With RPBE//rev-vdW-DF2, we obtain for the elementary step Ir(acac)3* → Ir(acac)2* + acac* on Ir(111) with 3.7 CO nm⁻² preadsorbed (1.61 nm² cell, acac: acetylacetonate) (remark: DFT didn't follow the whole path; the reactant is unbound in this method, so this means little) an activation barrier from the adsorbed reactant of 1.44 eV. Calculations on H2O(a) → OH(a) + H(a) on Ru(0001) precovered with 0.6 p-cymene/nm² (1.59 nm² cell, cymene: p-cymene) with optB88-vdW//rev-vdW-DF2 (remark: the same calculation in rev-vdW-DF2 missed its lab check on clean surfaces' barriers) yield an activation barrier from the adsorbed reactant of 0.65 eV and a reverse activation barrier from the separately adsorbed products of 1.11 eV. Calculations on the reaction Rh(C2H4)2(acac)* → Rh(C2H4)2* + acac* on Rh(111) precovered with 10.2 Si per nm² (1.57 nm² cell, acac: acetylacetonate) with optB88-vdW//rev-vdW-DF2 (remark: the same calculation in rev-vdW-DF2 missed its lab check on clean surfaces' barriers; the surface itself rearranges; a bond is so stretched that an adsorbate may be little more than its pieces; an adsorbed state may be short-lived; the saddle has no imaginary mode on a rigid slab) yield an activation barrier from the adsorbed reactant of 0.06 eV. With RPBE//rev-vdW-DF2, we obtain for the reaction MoCpN(CO)* → MoCpN* + CO* on Mo(110) precovered with 10.7 O per nm² (1.12 nm² cell) (remark: the layer rearranges into a higher form than its reference, and a lower one may exist; the layer has a lower arrangement that the search missed; the barrier may be far too high, as the path may not begin at the reactant's lowest pose) an activation barrier from the adsorbed reactant of 1.36 eV. With r2SCAN+rVV10//rev-vdW-DF2, we obtain for NiCl2* → NiCl* + Cl* on H-precovered Al/Ni-terminated NiAl(110) (12.8 H/nm²) (0.94 nm² cell) (remark: the same calculation in rev-vdW-DF2 missed its lab check on clean surfaces' barriers; the layer rearranges into a higher form than its reference, and a lower one may exist; the barrier may be too high, as the path starts above the reactants' lowest state; the saddle has no imaginary mode on a rigid slab) an activation barrier from the adsorbed reactant of 0.50 eV.